{"compound": "cubic diamond (carbon)", "system": "substitutional fluorine, electrically neutral, paramagnetic with 1 unpaired e⁻", "method": "PBEsol", "remark": "its small supercell probably lowers the symmetry; from a small supercell, whose images affect the defect strongly", "d(F–C) for the 4th nearest C atom [Å]": 2.01, "F–C stretching force constant for the 4th nearest C atom [eV/Å²]": 7.4}